First-principles data

Within HSE06, substitutional cadmium on the gold site in AuSrP (No. 194) (1-in-8 replacement) (remark: doubtful: it includes the strain energy of another functional's geometry) is found to have a substitution energy of 1.44 eV. Within AM05, Zn substituting for Al in MgLa2Al (P4/mmm) (1 in 8) (remark: doubtful: it includes the strain energy of another functional's geometry) is found to have a substitution energy of 0.11 eV. Within r2SCAN+rVV10, substitutional gold on the tin site in 4H-stannic sulfide (No. 186) (1-in-18 replacement) is found to have a substitution energy of 2.38 eV. Within HSE06, substitutional platinum on the palladium site (site 2 of 5) in In<sub>3</sub>Pd<sub>12</sub>Hf (No. 123) (1-in-24 replacement) (remark: doubtful: it includes the strain energy of another functional's geometry) is found to have a substitution energy of 0.20 eV. Within SG4, substitutional antimony on the tin site in Sc<sub>3</sub>BSn (No. 166) (1-in-7 replacement) is found to have a substitution energy of -0.39 eV. Within PBEsol, Pd substituting for Pt in MgPt2Zn2Ga2 (R-3m) (1 in 8) is found to have a substitution energy of 0.35 eV. Within PBEsol, substitutional hydrogen on the oxygen site (site 2 of 2) in ramsdellite-type titanium(IV) oxide (1-in-16 replacement) is found to have a substitution energy of 4.09 eV. Al substituting for Zn in HgZnTe2 (P63mc) (1 in 8) was studied in MACE-MPA-0 (machine-learned potential), where its substitution energy equals 0.45 eV. Ag substituting for Zn (site 1 of 3) in CaZn11 (I41/amd) (1 in 22) was studied in r2SCAN+D4, where its substitution energy equals -0.18 eV. Substitutional carbon on the nitrogen site in Ga<sub>4</sub>NP<sub>2</sub>As (No. 6) (1-in-4 replacement) was studied in mBEEF (remark: doubtful: it includes the strain energy of another functional's geometry), where its substitution energy equals 1.70 eV. Within PBEsol, substitutional lutetium on the lanthanum site in pyrochlore-type lanthanum zirconium oxide (1-in-8 replacement) is found to have a substitution energy of 0.43 eV. Within PBEsol, Sb substituting for Se in TeOSe (P21/m) (1 in 8) (remark: doubtful: it includes the strain energy of another functional's geometry) is found to have a substitution energy of 1.24 eV. Substitutional antimony on the tin site (next to 4 Sn and 2 Te) in Sn<sub>3</sub>Te (No. 123) (1-in-24 replacement) was studied in PET-OMat-S (machine-learned potential), where its substitution energy equals 0.10 eV. Ge substituting for Si in Ag2CdSiS4 (Pmn21) (1 in 4) was studied in r2SCAN, where its substitution energy equals 1.06 eV. Within optB88-vdW, substitutional mercury on the indium site in InSeS (No. 14) (1-in-8 replacement) (remark: doubtful: it includes the strain energy of another functional's geometry) is found to have a substitution energy of 1.57 eV. Mn substituting for Co in CoPtNi2Al4 (P4mm) (1 in 4) was studied in MS-B86bl (remark: doubtful: it includes the strain energy of another functional's geometry), where its substitution energy equals 0.83 eV.